Ni3W in No. 139
functional: MEAM (force field)
bulk modulus K: 318 GPa

FeNa2Br4 in No. 65
functional: r2SCAN+rVV10
remark: doubtful: the cells may be in different spin or electronic states, so their differences needn't come from the stated change
computed largest energy gap near the Fermi level: 0.998 eV
computed ε(lowest unoccupied) − ε(highest occupied): 0.839 eV